Calculated properties

[r²SCAN+rVV10] NiSbSe4 (space group P2/m): computed Eg (with SOC) = 0.00 eV
[r2SCAN] Ti2VAuN (space group No. 123): computed Eg (with SOC) = 0.00 eV